Formula; Symmetry; Theory; Volume [Å³/atom]
Sr2PdPt; R3m; PET-MAD-S 1.6 (machine-learned potential); 33.9
GaAl3P3Sb; Pmm2, orthorhombic; SG4; 22.2
intermetallic YSc2Pd3; P4/mmm, tetragonal; PBEsol; 18.5
potassium lithium sulfide KLiS; P4/nmm, tetragonal; PBEsol; 21.0